Simulation summary

Calculations on the GeO₂/Ge(111) heterostructure (interface ID: 2) with hybrid DFT (HSE06) (remark: one small model of the interface; this method missed its lab check) yield a VBO (VBM of Ge minus VBM of amorphous GeO₂) of 3.52 eV and a height of the amorphous GeO₂ conduction band edge above that of Ge of 1.00 eV.
With hybrid DFT (HSE06), we obtain for a stack of amorphous Al2O3 on amorphous SiO2 (interface 1) (remark: one small model of the interface; this method missed its lab check) a valence-band-edge difference, amorphous Al₂O₃ minus amorphous SiO₂ of 0.52 eV and a conduction band edge offset between amorphous Al₂O₃ and amorphous SiO₂ (positive when the Al₂O₃ edge is lower) of 1.51 eV.
Calculations on a stack of HfO2/nitrided SiO2 on Si(001) (interface 1, the upper (001) face of Si against SiO2) with DFT (r2SCAN) (remark: one small model of the interface; the same calculation in HSE06 missed its lab check) yield a VBO (VBM of Si minus VBM of amorphous SiO₂) of 3.19 eV and a height of the amorphous SiO₂ conduction band edge above that of Si of 2.42 eV.
Calculations on a GaSe-type GaTe monolayer on a polar α-In₂Se₃ monolayer (1×1 on 1×1 cells, the polar layer strained to fit, the polar layer's dipole away from GaSe-type GaTe, which lies on its sixfold side) with HSE06 on r2SCAN+rVV10 geometries (remark: not checked against measurements) yield a valence band offset (GaSe-type GaTe's edge minus the polar layer's) of 1.233 eV, a valence band edge of GaSe-type GaTe relative to the vacuum below the polar layer of -4.471 eV, a conduction band offset (GaSe-type GaTe's edge minus the polar layer's) of 1.690 eV and a conduction band edge of GaSe-type GaTe relative to the vacuum below the polar layer of -2.303 eV.
Calculations on a stack of SiO2 on Si(001) (model 2) (interface ID: 1) with HISS (remark: one small model of the interface; the same calculation in HSE06 missed its lab check) yield a VBO (VBM of Si minus VBM of amorphous SiO₂) of 4.24 eV and a height of the amorphous SiO₂ conduction band edge above that of Si of 2.89 eV.
With TASK, we obtain for a stack of Al2O3 on Ga-terminated GaSb(001) (interface 1, the upper cation-terminated (001) face of GaSb against Al2O3) (remark: one small model of the interface; the same calculation in HSE06 missed its lab check) a ΔE_v (GaSb VBM − a-Al₂O₃ VBM) of 2.67 eV and a height of the amorphous Al₂O₃ conduction band edge above that of GaSb of 2.79 eV.
Calculations on ML WS₂ atop polar ML CuInP₂S₆ (commensurate 2×2/1×1 heterobilayer, strain applied to the polar layer, whose dipole points at WS₂ on its Cu side) with r2SCAN+rVV10 (remark: not checked against measurements) yield an E_v(WS₂) − E_v(polar layer) of 0.291 eV, an E_VBM(WS₂) − E_vac(below the polar layer) of -6.414 eV, an energy of the WS₂ conduction band minimum minus that of the polar layer of 0.530 eV and an E_CB of WS₂ on the vacuum scale (zero in the vacuum beneath the polar layer) of -4.478 eV.
With optB86b-vdW, we obtain for monolayer BN on a polar monolayer of α-In2Se3-type Ga2Se3 (√7×√7 on √3×√3 cells, rotated by 11°, the polar layer strained to fit, the polar layer's dipole away from BN, which lies on its sixfold side) (remark: not checked against measurements) an E_v(BN) − E_v(polar layer) of 0.033 eV and an E_VBM(BN) − E_vac(below the polar layer) of -5.086 eV.
With rev-vdW-DF2, we obtain for the BN(1L)/Al₂Se₃(1L) stack (polar Al₂Se₃, α-In₂Se₃ prototype) (√7×√7 on √3×√3 cells, rotated by 11°, the polar layer strained to fit, the polar layer's dipole away from BN, which lies on its sixfold side) (remark: not checked against measurements) an E_v(BN) − E_v(polar layer) of 0.593 eV and an E_VBM(BN) − E_vac(below the polar layer) of -4.483 eV.
With HSE06 on r2SCAN+rVV10 geometries, we obtain for the WSe₂(1L)/Ga₂Se₃(1L) stack (polar Ga₂Se₃, α-In₂Se₃ prototype) ((2×2)/(√3×√3)R30° supercell, polar layer strained to match, polarization pointing away from WSe₂ on its octahedral side) (remark: not checked against measurements) an E_v(WSe₂) − E_v(polar layer) of 1.156 eV, an E_VBM(WSe₂) − E_vac(below the polar layer) of -4.269 eV, an energy of the WSe₂ conduction band minimum minus that of the polar layer of 1.335 eV and an E_CB of WSe₂ on the vacuum scale (zero in the vacuum beneath the polar layer) of -2.232 eV.
Calculations on a stack of nitrided SiO2 on 4H-SiC(11-20) (interface ID: 2) with TASK (remark: one small model of the interface; the same calculation in HSE06 missed its lab check) yield a valence band offset (VBM of 4H-SiC less that of amorphous SiO2) of 2.42 eV and a conduction band offset (CBM of amorphous SiO2 less that of 4H-SiC) of 3.12 eV.
Calculations on a stack of HfO2 on Ga-terminated GaAs(001) (interface 2, the lower cation-terminated (001) face of GaAs against HfO2) with TASK (remark: one small model of the interface; the same calculation in HSE06 missed its lab check) yield a ΔE_v (GaAs VBM − a-HfO₂ VBM) of 1.79 eV and a height of the amorphous HfO₂ conduction band edge above that of GaAs of 1.96 eV.
Calculations on ML SnS₂ atop polar ML CuInP₂Se₆ (√3×√3 on 1×1, 30° twist, polar layer lattice-matched by strain, its polarization P directed away from SnS₂, contact at its Cu-free surface) with optB86b-vdW (remark: not checked against measurements) yield an E_v(SnS₂) − E_v(polar layer) of -0.985 eV, an E_VBM(SnS₂) − E_vac(below the polar layer) of -6.398 eV, an energy of the SnS₂ conduction band minimum minus that of the polar layer of -0.300 eV and an E_CB of SnS₂ on the vacuum scale (zero in the vacuum beneath the polar layer) of -4.829 eV.
Calculations on a stack of amorphous La2O3 on amorphous HfO2 (interface 1) with DFT (r2SCAN) (remark: one small model of the interface; the same calculation in HSE06 missed its lab check) yield a valence-band-edge difference, amorphous La₂O₃ minus amorphous HfO₂ of 0.57 eV and a conduction band edge offset between amorphous La₂O₃ and amorphous HfO₂ (positive when the La₂O₃ edge is lower) of 0.15 eV.
Calculations on a stack of Al2O3 on 4H-SiC(0001) (interface 1, the Si face, (0001), of 4H-SiC against Al2O3) with HISS (remark: one small model of the interface; the same calculation in HSE06 missed its lab check) yield a valence band offset (VBM of 4H-SiC less that of amorphous Al2O3) of 1.93 eV and a conduction band offset (CBM of amorphous Al2O3 less that of 4H-SiC) of 0.90 eV.
With TASK, we obtain for a stack of SiO2 on Si3N4 (interface 1) (remark: one small model of the interface; the same calculation in HSE06 missed its lab check) a valence-band-edge difference, amorphous Si₃N₄ minus amorphous SiO₂ of 2.35 eV and a conduction band edge offset between amorphous Si₃N₄ and amorphous SiO₂ (positive when the Si₃N₄ edge is lower) of 1.64 eV.